[r2SCAN with spin-orbit coupling] Zn3Te2S (Cc): energy separation between the valence-band maximum and the split-off band in r2SCAN = 0.628 eV, VBM spin splitting (r2SCAN) = 0.000 meV, linear spin-splitting coefficient at the valence band maximum (r2SCAN) = 0.16 eV Å, Rashba character of the spin texture around the valence band maximum in r²SCAN = 42 %, r²SCAN VB-edge uniaxial spin fraction = 99 %